Computed values

With r²SCAN, we obtain for Mo5V4Zr (P4/mmm) an average Bader volume per Zr atom of 14.5 Å³, an average Bader volume per V atom of 10.9 Å³ and an average Bader volume per Mo atom of 18.6 Å³. Calculations on Zr4AlC2S (P-6m2) with r²SCAN yield an average Bader volume per Zr atom of 13.6 Å³, an average Bader volume per Al atom of 26.4 Å³, an average Bader volume per C atom of 14.9 Å³ and an average Bader volume per S atom of 21.0 Å³. Calculations on PtLaP (P63/mmc) with r²SCAN yield an average Bader volume per La atom of 20.4 Å³, an average Bader volume per Pt atom of 23.4 Å³ and an average Bader volume per P atom of 19.9 Å³. With r2SCAN+U, we obtain for ErCuTe2O6Br (P21/c) an average Bader volume per Er atom of 12.3 Å³, an average Bader volume per Cu atom of 10.8 Å³, an average Bader volume per Te atom of 20.2 Å³, an average Bader volume per Br atom of 37.0 Å³ and an average Bader volume per O atom of 14.0 Å³. With r²SCAN, we obtain for PtNiNbTa (P4mm) an average Bader volume per Ta atom of 15.0 Å³, an average Bader volume per Nb atom of 14.7 Å³, an average Bader volume per Ni atom of 13.1 Å³ and an average Bader volume per Pt atom of 19.5 Å³. Calculations on fluorite-type americium(IV) oxide with r²SCAN yield an average Bader volume per Am atom of 15.1 Å³ and an average Bader volume per O atom of 11.9 Å³. With r²SCAN, we obtain for K3Pr(PO4)2 (P21/m) an average Bader volume per K atom of 18.2 Å³, an average Bader volume per Pr atom of 16.8 Å³, an average Bader volume per P atom of 2.8 Å³ and an average Bader volume per O atom of 15.7 Å³. With r2SCAN+U+rVV10, we obtain for CuPO3F·2H2O (P21/c) an average Bader volume per Cu atom of 10.2 Å³, an average Bader volume per H atom of 1.6 Å³, an average Bader volume per P atom of 2.8 Å³, an average Bader volume per O atom of 16.0 Å³ and an average Bader volume per F atom of 15.6 Å³.